Simulation summary

- A15 Nb3Si [Pm-3n], Mn substituting for Nb, 1 in 24: LDA electronic DOS in a window of about ±0.4 eV centered on the Fermi energy 1.045 states/eV per atom
- Cu2GeS3 [Imm2], Bi substituting for Cu, 1 in 10: PBEsol electronic DOS in a window of about ±0.4 eV centered on the Fermi energy 0.166 states/eV per atom
- CuF6Sb [Fm-3m], Cu_Sb⁰, 32-atom cell: PBEsol+DMFT highest long-lived on-site d-electron moment in the paramagnetic (PM) phase 0.977 μ_B, largest equal-time local magnetic moment of any d shell 0.998 μ_B
- RaB2SnO6 [R-3], neutral B interstitial, 40-atom cell: r2SCAN largest host-atom relaxation distance 0.335 Å
- BaIn2Te4 [P4/nbm], V_In⁰ (site 1 of 2), 28-atom cell: r2SCAN mean radial displacement of the defect's first coordination shell (positive outward) -0.273 Å, largest host-atom relaxation distance 0.999 Å
- Ca3Ni2Ga4 [C2/m], (010) surface, 4.3 Å film: r2SCAN work function Φ 2.94 eV
- Ir3Rh5(110) surface [P4/mmm], 3.8 Å film: r2SCAN work function Φ 5.40 eV
- AlIn3P2Sb2 [Pm], Sn_P (next to 1 Al and 3 In), 1 in 8: PET-OMAD-S (machine-learned potential) ΔE_sub 1.27 eV
- Ir2VW [P4/mmm], H_i⁰, 32-atom cell: r2SCAN largest host-atom relaxation distance 0.071 Å
- Ni2Sc5Sn [Fmmm], Pd_Ni, 1 in 8: HSE06 ΔE_sub -1.23 eV
- α′-Ag3In [Pm-3m], Ni substituting for Ag, 4.17% Ni: PBEsol (remark: doubtful) electronic DOS in a window of about ±0.4 eV centered on the Fermi energy 0.342 states/eV per atom
- cinnabar-type HgTe, Sn_Hg, 1 in 12: HSE06 theoretical width of the largest electronic gap close to EF 1.047 eV, theoretical electronic gap between occupied and empty levels 1.047 eV [experiment: undoped HgTe (zincblende, F-43m): band gap 0.0 eV (298 K, zero-gap, direct)]
- Mg2Au3Cu [Cmmm], (010) surface, 20.2 Å film: PBEsol electronic DOS in a window of about ±0.2 eV centered on the Fermi energy 0.282 states/eV per atom
- W2Ru3Ir3 [Pm], neutral W vacancy (site 1 of 2), 32-atom cell, from the pure elements: r²SCAN+D3(BJ)-ATM (remark: doubtful: it includes the strain energy of another functional's geometry) energy of formation 4.60 eV
- InBi3SSeTe4 [Cm]: rVV10 conduction-band effective mass 0.23 m0
- Rb2AsOF5 [I4mm]: LDA volume 15.6 Å^3/atom
- PbTe2 [Pnnm], (001) surface, 11.8 Å film: r2SCAN ⟨dNN⟩ 2.891 Å, slab thickness between the outermost nuclei 9.431 Å, separation of the closest pair of atoms 2.743 Å
- Cu2HfSc3 [P4mm]: MGGAC magnetic moment per atom 0.23 μ_B/atom
- CuF4Sr [I4/mcm], Cr_Cu, 1 in 4: DD-RSH-CAM theoretical electronic gap between occupied and empty levels 7.894 eV, total magnetization of the cell 7 μ_B, highest spin moment of any atom 3.350 μ_B
- Nb2PtSe6 [C2/m]: BEEF-vdW (remark: doubtful: it includes the strain energy of another functional's geometry) ΔEf -0.66 eV per atom
- F2OV [P21/c], N_O, 1 in 8: HSE06 theoretical electronic gap between occupied and empty levels 3.146 eV, total magnetization of the cell 7 μ_B, highest spin moment of any atom 0.812 μ_B
- AuSnSbTe3 [P21/m], (010) surface, 4.3 Å film: HISS electron affinity (EA) 3.96 eV
- InLaMgZn2(100) surface [I-4m2], 6.6 Å film: HSE12+SOC theoretical band gap 0.00 eV
- NTa [I41md], P_N, 1 in 18: optPBE-vdW (remark: doubtful: the k-points may have missed a band edge, or a crossing of bands) theoretical width of the largest electronic gap close to EF 0.392 eV, theoretical electronic gap between occupied and empty levels 0.392 eV [experiment: undoped NTa (ε, hexagonal B35): band gap 0 eV (a metal, no gap)]